Within r²SCAN, PuIrIn5 (P4/mmm) is found to have a mean Bader basin volume V_Bader of Pu of 22.5 Å^3, a mean Bader basin volume V_Bader of Ir of 24.8 Å^3 and a mean Bader basin volume V_Bader of In of 23.0 Å^3.

In2VBr4 (Pbam) was studied in r2SCAN+U+rVV10, where its mean Bader basin volume V_Bader of In equals 32.0 Å^3, its mean Bader basin volume V_Bader of V equals 12.4 Å^3 and its mean Bader basin volume V_Bader of Br equals 32.7 Å^3.